Calculated properties

formula; symmetry; case; method; remark; energy of formation [eV per atom]
CuLi5Cl6; #12; -; LDA; -; -1.75
SnNbPb2O6; #123; -; r2SCAN+rVV10; doubtful: it includes the strain energy of another functional's geometry; -1.93
InGaTe2; P63mc; -; r2SCAN+rVV10; doubtful: it includes the strain energy of another functional's geometry; -0.40
ScLaO3; #164; -; PBE; doubtful: it includes the strain energy of another functional's geometry; -3.28
W2CrTi3N6; #174; -; MACE-MPA-0 (machine-learned potential); -; -0.81
SiZr2TiO8; #12; -; r2SCAN; doubtful: it includes the strain energy of another functional's geometry; -3.30
GaAlAs2; P1; P1 order; r2SCAN; -; -0.54
Nb2SSe3; #156; -; PBE+D3(BJ); -; -0.93
As2AlN3; #146; -; LDA; doubtful: it includes the strain energy of another functional's geometry; 0.03
Ga2Cu3ScO6; #12; -; PBE; doubtful: it includes the strain energy of another functional's geometry; -1.60
ZrHfCo4Si4; #12; -; PBE; doubtful: it includes the strain energy of another functional's geometry; -0.76
SnNbSr2O6; #225; -; PBE; -; -2.45
Al5HfCaSb5; #8; -; PBEsol; -; -0.17
schiavinatoite (BNbO4); -; -; PBE; doubtful: it includes the strain energy of another functional's geometry; -2.56
spinel Zr3N4; -; -; WC; -; -1.64
W2GeSi; P-6m2; -; revPBE; -; 0.09